| Formula | Space group | Case | experimental value | Theory | Remark | Result |
|---|---|---|---|---|---|---|
| ZrPtAg | I4mm, tetragonal | - | - | HSE06 hybrid DFT | - | bulk modulus 152 GPa |
| Ta2MoC2Si | I4mm, tetragonal | - | - | HSE06 hybrid DFT | - | energy of formation -0.19 eV per atom |
| Ni3C | R-3c, rhombohedral | - | - | DFT (PBEsol) | - | volume 9.5 Å³ per atom |
| low quartz (SiO2) | - | +2.25% shear strain between [1-100] and [0001] | - | HSE06 hybrid DFT | - | mean distance to the nearest neighbour 1.610 Å; shortest distance from O to its first shell of neighbours 1.607 Å; longest distance from O to its first shell of neighbours 1.615 Å |
| ScPd2Mg2 | P-3m1 | - | - | DFT (PBEsol) | - | density of states within about 0.2 eV of the Fermi level 0.560 states/eV per atom; shear modulus (Hill average) 32.42 GPa; Young's modulus (Hill average) 86.02 GPa; elastic constant C11 129.7 GPa; elastic constant C12 67.27 GPa; elastic constant C13 55.85 GPa |
| SrTiF6 | R-3m, rhombohedral | - | - | SevenNet-0 (machine-learned potential) | - | energy of formation -3.59 eV per atom |
| Al3P2As | Pmn21, orthorhombic | - | - | DFT (PBEsol) | - | hole mass (harmonic mean over directions) 0.396 m_e; shear modulus (Hill average) 43.72 GPa; Young's modulus (Hill average) 111.3 GPa; Poisson's ratio (Hill average) 0.273; Vickers hardness (empirical estimate) 6.602 GPa |
| 1T-CrTe2 | - | - | - | rVV10+SOC | - | density of states within about 0.2 eV of the Fermi level 0.544 states/eV per atom; largest spin moment on one atom 2.745 μB; largest orbital moment on one atom, in size 0.008 μB |
| Cu2CdSnSeTe3 | Cm | +3% uniaxial strain along [010], other dimensions held | - | DFT (PBEsol) | without LO-TO splitting | top optical phonon 194 cm⁻¹ |
| LiAgB2S4 | I-4, tetragonal | - | - | HSE06 hybrid DFT | - | density 3.557 g/cm³; mean distance to the nearest neighbour 2.077 Å; lattice constant a 5.415 Å; lattice constant c 8.428 Å; mean distance from Li to its 4 nearest neighbours 2.453 Å; mean distance from Ag to its 4 nearest neighbours 2.521 Å |
| ordered Ba0.8Ca0.2Te | I4/mmm, tetragonal | +0.8% biaxial strain in the (110) plane | - | HSE06 hybrid DFT | without LO-TO splitting | top optical phonon 160 cm⁻¹ |
| Sr2YLuAg2Se6 | Cm, monoclinic | - | - | DFT (PBEsol) | - | lowest optical phonon at the zone centre (negative if imaginary) 16.56 cm⁻¹ |
| ZrIrCuIn | F-43m, cubic | - | - | rev-vdW-DF2 | - | theoretical band gap 0.00 eV |
| Sr4SeTe2S | Cmmm, orthorhombic | - | - | r2SCAN meta-GGA | - | volume 33.7 Å³ per atom |
| Sc3AlSi2 | Immm, orthorhombic | +3.38% shear strain between [100] and [010] | - | DFT (PBEsol) | - | density of states within about 0.2 eV of the Fermi level 0.588 states/eV per atom; energy relative to the unstrained cell 7.012 meV/atom; shear stress 3.629 GPa |
| Lu2AgP2O | C2/m | - | - | MACE-MPA-0 (machine-learned potential) | - | lowest optical phonon at the zone centre (negative if imaginary) 72.95 cm⁻¹ |
| ZnGaAlS2O2 | C2, monoclinic | - | - | MACE-MPA-0 (machine-learned potential) | - | volume 16.7 Å³ per atom |
| GeSSe | Cc, monoclinic | - | - | DFT (PBEsol) | - | elastic Debye temperature 198.0 K |
| MgZrIrAl | F-43m, cubic | - | - | GW (G₀W₀@HSE06) | - | theoretical band gap 1.59 eV |
| HfRhPdCu | Pmmm, orthorhombic | - | - | rev-vdW-DF2 | - | density of states within about 0.2 eV of the Fermi level 0.202 states/eV per atom; mean Fermi velocity 3.656 10⁵ m/s |
| ZrTi2N | Cmmm, orthorhombic | - | - | r2SCAN+rVV10+SOC | - | volume 15.0 Å³ per atom |
| Li3NbS3Te | R3m, rhombohedral | +2% biaxial strain in the (0001) plane, other dimensions held | - | HSE06 hybrid DFT | - | theoretical smallest direct gap 3.375 eV |
| Ba4SiGeO4Se4 | Pm, monoclinic | - | - | MACE-MPA-0 (machine-learned potential) | without LO-TO splitting | top optical phonon 862 cm⁻¹ |
| Ta2O5 | C2/m, monoclinic | - | Ta2O5 (phase not stated): band gap 3.85 eV (crystalline) | HSE06 hybrid DFT | doubtful: a label or description may not fit the structure that was computed | theoretical band gap 4.65 eV |
| half-Heusler TiPtGe | F-43m | at 10 GPa | - | HSE12s | - | theoretical smallest direct gap 2.721 eV |
| WV2SiC4 | P3m1, trigonal | - | - | DFT-LDA | doubtful: it includes the strain energy of another functional's geometry | energy of formation 0.20 eV per atom |
| TiWCoCu | Pmmm | +1% uniaxial strain along [001] | - | DFT (PBEsol) | without LO-TO splitting | top optical phonon 331 cm⁻¹ |
| Ag2PbGeS2Se2 | C2, monoclinic | - | - | DFT-LDA | - | energy of formation -0.30 eV per atom |
| D03 Fe3Ga | - | at 4 GPa | - | r2SCAN meta-GGA | - | net moment 1.90 μB per atom |
| KIF2 | P63/mmc, hexagonal | - | - | DFT (PBEsol) | - | lowest optical phonon at the zone centre (negative if imaginary) -29.14 cm⁻¹; mean electronic relative permittivity 2.480; long-wavelength refractive index (mean over directions) 1.575 |
| NbTiMo4 | Cmm2, orthorhombic | - | - | DFT (PBEsol) | without LO-TO splitting | top optical phonon 258 cm⁻¹ |
| MgGa3O | Pm-3m | - | - | DFT-LDA | - | energy of formation -0.29 eV per atom |